Simulation summary

[MACE-MPA-0 (machine-learned potential)] Ba3InS4Cl in I4/mcm, neutral O interstitial, 36-atom cell, from the pure elements: formation energy = -1.31 eV